First-principles data

With r²SCAN+rVV10, we obtain for Ga4SnSb2Se (I-42m) a κL along the highest-κ direction at 300 K (r2SCAN, BTE) of 11.67 W m-1 K-1.
Calculations on GaV2O6 (Cm) with r²SCAN+U yield an E_form of -2.25 eV atom⁻¹.
Calculations on Tm3Ir (#62) with r2SCAN yield a modulus of rigidity (G) of 26.5 GPa and a modulus of elasticity of 70.7 GPa.
Calculations on the RbTl2Sn2 (1 0 0) surface (#139) with r²SCAN+rVV10 yield a surface energy of 0.48 J m⁻².